Compound  Case  Method  Remark  Result
gaseous SiHMe(OEt)2  name: diethoxy(methyl)silane (DEMS)  ωB97X-D3(BJ)  -  zero-point energy correction 5.156 eV
lanthanum- and germanium-doped Pca2_1 Hf0.5Zr0.5O2 with the two dopants on 12.5% and 6.25% of the cation sites respectively and 3.12% of the O sites vacant for charge compensation  σ = 0, Hf13Zr13La4Ge2O62 SQS (one configuration), monodomain, direction 1 = longest axis, direction 3 = +P defined from the fluorite structure  r2SCAN+rVV10  not checked against measurements  stiffness matrix element C44 56 GPa; stiffness matrix element C55 50 GPa; stiffness matrix element C66 83 GPa